Computed values

| formula | space group | functional | remark | ΔE_mix vs. P2/m Mg2ZrTiN4 and P2/m Zn2ZrTiN4 [meV atom⁻¹] |
|---|---|---|---|---|
| MgZnZrTiN4 | P2/m | PET-MAD-S 1.6 (machine-learned potential) | doubtful: the cell and its end members may not have kept one structure | -2.886 |